According to r2SCAN+U, RbFeF<sub>3</sub> [C2/c] has a density of 3.93 g/cm^3 and an energy above the lowest-energy combination of other phases of 95 meV/atom.